Simulation summary

Co₄Ru₃NiSi₃Ge [Pm] | r2SCAN (remark: doubtful: the cell and its end members may not have kept one structure) | enthalpy of mixing ΔH_mix from the Pm end members Ru₄Co₄Si₃Ge and Ni₄Co₄Si₃Ge: 27.24 meV/atom